DFT results

Task: estimate the PBE result for a substitutional Sn impurity at the Ga site (Sn_Ga) in GaAl₃P₃As (#25) (1 of 4 replaced).
Answer: substitution energy E_sub 1.65 eV

Q: What does optB88-vdW give for Zr₃NbMoWN₆ (#8)?
A: The ΔEf is -1.17 eV/atom.

Task: estimate the r²SCAN result for W₂MoN₃ (#189) (remark: doubtful).
Answer: N(E) within ~0.2 eV of EF 0.489 states/eV per atom

Task: estimate the PBE result for the (110) surface of zinc-blende GaSb (F-43m) (4.3 Å film) (remark: doubtful: it includes the strain energy of another functional's geometry).
Answer: surface energy 0.34 J/m2

Q: What does PBE give for ordered Cd₀.₅Zn₀.₅O (#156)?
A: The computed HOMO-LUMO gap is 0.027 eV.

Task: estimate the r²SCAN result for the (101̄0) facet of hexagonal sodium antimonide (d_slab = 4.6 Å) (remark: doubtful: it includes the strain energy of another functional's geometry).
Answer: surface energy 0.50 J/m2

Q: What does WC give for ilmenite-type MnNiO3 (R-3) (remark: not the ground state)?
A: The magnetization M is 1.00 μB/atom.
In the lab, it shows a saturation moment per atom of 0.14 μB (ilmenite, approximate, per formula unit).

Q: What does MACE-MPA-0 (machine-learned potential) give for a substitutional Bi impurity at the Ti site (Bi_Ti) in HfZrTi₂N₄ (#2) (1 of 8 replaced)?
A: The substitution energy E_sub is 7.92 eV.

Q: What does LDA give for a neutral Sb vacancy (site 3 of 3) in Bi3Sb3Se4S2 (P3m1) (36-atom cell)?
A: The N(E) within ~0.4 eV of EF is 0.283 states/eV per atom.

Task: estimate the PBEsol result for the (11-20) surface of WSiC2 (P63mc) (7.7 Å film).
Answer: surface energy 2.19 J/m2

Task: estimate the PBE+D4 result for theta-Al₂Cu.
Answer: N(E) within ~0.2 eV of EF 0.344 states/eV per atom

Q: What does PBE give for a (101̄0)-oriented film of vanadium phosphide (ca. 8 Å thick, outermost phosphorus exchanged for selenium) (remark: doubtful)?
A: The magnetization M is 0.33 μB/atom.

Q: What does r²SCAN give for a substitutional Cl impurity at the S site (Cl_S) (site 2 of 2) in Cd₃S₂Se (#156) (1 of 8 replaced)?
A: The substitution energy E_sub is 0.60 eV.

Task: estimate the LDA result for an atomically thin sheet of ZrSnS₂Se₂ (#6) (layer count 2) (remark: doubtful).
Answer: electron work function 6.15 eV

Task: estimate the LDA result for a neutral Ru monovacancy (V_Ru) in MoRuN₂ (#194) (supercell size: 32 atoms).
Answer: N(E) within ~0.4 eV of EF 0.638 states/eV per atom

Task: estimate the rev-vdW-DF2 result for the (001) facet of Ta₂NbSi₆ (#21) (d_slab = 13.1 Å).
Answer: computed VBM–CBM gap 0.00 eV